Simulation summary

Ca₂IrPdZn(100) surface (Imm2), film thickness 6.2 Å / PET-MAD-S 1.6 (machine-learned potential) / surface energy 1.29 J/m²
CsScMnBr₆(112̄0) surface (P312), film thickness 3.4 Å / CHGNet 0.3.0 (machine-learned potential) / surface energy 0.07 J/m²
YH₂Cl(112̄0) surface (P6/mmm), film thickness 11.4 Å / DFT-r2SCAN / surface energy 0.56 J/m²
MgFe4Rh5 (P4/mmm), (110) surface, 8.4 Å film / DFT-PBEsol / surface energy 2.15 J/m²